crystal & space group & system & functional & remark & E$_b$(solute–vacancy), with E$_b$ > 0 for attraction [eV] \\
\hline
Ti & P6$_3$/mmc & vacancy-mediated rhodium diffusion, Ti-site substitutional–vacancy pair, vacancy also on the Ti site & r2SCAN & not checked against measurements & 0.26 \\
MoSi2 & I4/mmm & Hf migration by the vacancy mechanism, on Mo's site, paired with a vacancy of Mo & optB86b-vdW on r2SCAN geometries & not checked against measurements; may not be converged with the cell's size & 0.09 \\
CoSi$_2$ & Fm$\bar{3}$m & vacancy-mediated lanthanum diffusion, Si-site substitutional–vacancy pair, vacancy also on the Si site & r2SCAN & not checked against measurements; a structure wasn't relaxed in its final electronic state; the host rearranges differently round the pair and the lone vacancy & 4.35 \\
Ni$_2$Al$_3$ & P$\bar{3}$m1 & vacancy-mediated palladium diffusion, Ni-site substitutional–vacancy pair, vacancy also on the Ni site & PBEsol on r2SCAN geometries & not checked against measurements & 0.04 \\
NbC & Fm$\bar{3}$m & vacancy-mediated zirconium diffusion, Nb-site substitutional–vacancy pair, vacancy also on the Nb site & r2SCAN & not checked against measurements & -0.03 \\
Ta$_2$N & P$\bar{3}$1m & vacancy-mediated iron diffusion, Ta-site substitutional–vacancy pair, vacancy also on the Ta site & PBEsol on r2SCAN geometries & not checked against measurements & 0.36 \\
IrSi & Pnma & vacancy-mediated silver diffusion, substitutional on the Ir site, paired with an Ir vacancy, b < a < c setting & RPBE on r2SCAN geometries & not checked against measurements & 0.04 \\
RhSi & Pnma & vacancy-mediated tungsten diffusion, substitutional on the Rh site, paired with a Rh vacancy, b < a < c setting & optB86b-vdW on r2SCAN geometries & not checked against measurements & 0.24 \\
NiSi & Pnma & Ir migration by the vacancy mechanism, starting from Ir on Si's site and a vacancy of Si, whose lowest pair has Ir moved to Ni's site, axes b < a < c & optB86b-vdW on r2SCAN geometries & not checked against measurements; the host rearranges differently round the pair and the lone vacancy & 0.93 \\
Ru$_2$Al$_3$ & I4/mmm & vacancy-mediated manganese diffusion, Ru-site substitutional–vacancy pair, vacancy also on the Ru site & RPBE on r2SCAN geometries & not checked against measurements & 0.04 \\
Ni2Si & Pnma & Li migration by the vacancy mechanism, on Ni's site, paired with a vacancy of Ni, axes b < a < c & RPBE on r2SCAN geometries & not checked against measurements & 0.12 \\
Pd$_2$Si & P$\bar{6}$2m & vacancy-mediated lithium diffusion, Pd-site substitutional–vacancy pair, vacancy also on the Pd site & optB86b-vdW on r2SCAN geometries & not checked against measurements & 0.11 \\